{"compound": "MoTaN2", "space_group": "Pmmn, #59", "method": "DFT-r2SCAN", "volume [Å^3/atom]": 10.4}
{"compound": "Fe4BaGe4", "space_group": "P4/mmm, #123", "method": "DFT-r2SCAN", "crystallographic density D_x [g cm⁻³]": 5.65, "energy relative to competing phases [meV per atom]": 325, "cohesive energy [eV/atom]": 3.95, "D(E_F) [per eV per atom]": 0.26}
{"compound": "rock salt MgS", "method": "DFT-HSE06", "calculated E_g (direct) [eV]": 4.82}
{"compound": "ScMnNi4", "space_group": "F-43m", "system": "double counting: fixed, kelvin: 600", "method": "PBEsol+DMFT at 600 K with a fixed double counting", "relative DMFT spectral weight of the magnetic ions at the poorer gap edge (taken as 0 for no gap or a gap set by a wide band) [%]": 0.0}